Computed values

Within r2SCAN, cubic ZrIrAgIn (F-43m, No. 216) is found to have an electronic density of states near the Fermi level (within about 0.2 eV) of 0.684 states/eV per atom and an average electron speed at the Fermi level of 3.954 10⁵ m/s.
Within PBEsol, RhCoP (P4/nmm) is found to have a bulk modulus K of 261 GPa.
rhombohedral NaBiS2 (R3m, No. 160) was studied in PBEsol, where its stiffness matrix element C13 equals 21.10 GPa, its stiffness matrix element C33 equals 79.09 GPa, its stiffness matrix element C44 equals 9.62 GPa, its ν_VRH equals 0.314, its polycrystalline longitudinal elastic wave velocity vl equals 3.629 km s⁻¹ and its shear sound speed (polycrystalline) equals 1.890 km s⁻¹.
Within HSE06, orthorhombic CrB (Cmcm, No. 63) is found to have a formation energy per atom of -0.03 eV per atom. As measured, it has a formation enthalpy of -75.31 kJ/mol (298 K).
rhombohedral CdNiC2O6 (R-3, No. 148) (-1% biaxial strain in the (0001) plane) was studied in PBEsol (remark: without LO-TO splitting), where its highest optical phonon frequency at Γ equals 1408 cm⁻¹.
monoclinic Na2LaYSe4 (P2/m, No. 10) was studied in HSE06, where its computed lowest direct band-gap energy E_dir equals 2.841 eV.
monoclinic InSiTe2S (C2, No. 5) (at 1 GPa) was studied in HSE06+D3(BJ), where its min. optical phonon freq. at Γ (imag. as negative) equals 35.72 cm⁻¹.
Within r2SCAN, tetragonal AgCr2BiCl8 (I422, No. 97) (remark: not the ground state; doubtful) is found to have a directional harmonic mean hole mass ⟨1/mh*⟩⁻¹ of 4.156 mₑ.
Within rVV10, SiGeCl4 (Pmn21) is found to have a computed lowest direct band-gap energy E_dir of 1.779 eV.
Within PBEsol, half-Heusler NbRuSb (F-43m, No. 216) is found to have an average volume per atom of 19.1 A^3/atom.
monoclinic CdHg2ZnS4 (Cm, No. 8) (-1% uniaxial strain along [100]) was studied in evGW@r2SCAN, where its computed band gap Eg equals 1.39 eV.
Within HISS, trigonal TlSiS3 (P-31m, No. 162) (+1.5% biaxial strain in the (0001) plane) is found to have a computed band gap Eg of 1.03 eV.